r²SCAN predicts that a neutral iron vacancy in Fe₄Co₄Ni₅ (I4/m, no. 87) (26-site supercell) has a density of states N(E) averaged over approximately EF ± 0.4 eV of 0.649 states/eV per atom, an electron spin polarization in an energy window around EF of -59.12 %, a total spin moment per cell of 42.1 μB and a largest on-site spin moment of 3.105 μB.